| formula | system | theory | remark | result |
|---|---|---|---|---|
| bare Si0.5Ge0.5(100), with buckled dimers (p(2×2)) | surface Si atom (bonded to 3 Ge, and to Cl of the adsorbate; 0.5 Å below the adsorbate-free surface's top heavy atom) beside reacted SiH2Cl2 (split into ClH2Si (on Ge) and Cl (on Si)), coverage 0.82 per nm² | HSE06 ΔSCF on r2SCAN+rVV10 geometries | its lab check passed, but had no case like this; one random arrangement of the alloy; other products may be lower | E<sub>B</sub>(Si 2p3/2) (adsorbate-free surface E<sub>vac</sub> = 0, calibrated to one experimental line) 105.07 eV; Si 2p3/2 binding energy shift relative to the substrate peak 0.84 eV |
| amorphous SiO<sub>2</sub> with a surface fluorine density of 4.1 nm⁻² | surface Si atom (bonded to 4 O, and to O of the adsorbate; 3.1 Å below the adsorbate-free surface's top heavy atom) beside intact adsorbed BuPO3H2, coverage 0.69 per nm² | r2SCAN ΔSCF on r2SCAN+rVV10 geometries | its lab check passed, but had no case like this; one small patch, and a learned potential made the glass; the surface is metastable, as it has a lower form | E<sub>B</sub>(Si 2p3/2) (adsorbate-free surface E<sub>vac</sub> = 0, calibrated to one experimental line) 109.56 eV; Si 2p3/2 binding energy shift relative to the substrate peak 0.05 eV; initial-state contribution to the substrate-referenced silicon 2p3/2 binding-energy shift 0.27 eV; final-state relaxation term in BE(Si 2p3/2) − BE(substrate Si 2p3/2) -0.22 eV |